First-principles data

crystal & theory & work of separation [J/m²] & shortest distance across [Å] & interface dipole [eV] \\
\hline
Fm-3m LiH(100) on P63/mmc CuAlO2(10-10) & r2SCAN+rVV10 & 0.633 & 1.85 & -0.697 \\